Calculated properties

Task: estimate the AM05 result for a (110) film of MnCoPtNi (about 8 Å thick (on the ordered crystal's own axes), with Cu for the outermost Mn).
Answer: vacuum work function 4.90 eV

Task: estimate the PBE result for the (010) face of orthorhombic TiNbSi$_{4}$ (titanium niobium silicide) (#38) (3.5-Å-thick slab).
Answer: vacuum work function 4.75 eV